| compound | symmetry | theory | remark | excess enthalpy over a mechanical mixture of Pmm2 PbSnS₂ and Pmm2 PbSnSe₂ [meV/atom] |
|---|---|---|---|---|
| PbSnSeS | C2 | DFT-r2SCAN | doubtful: the cell and its end members may not have kept one structure | 3.339 |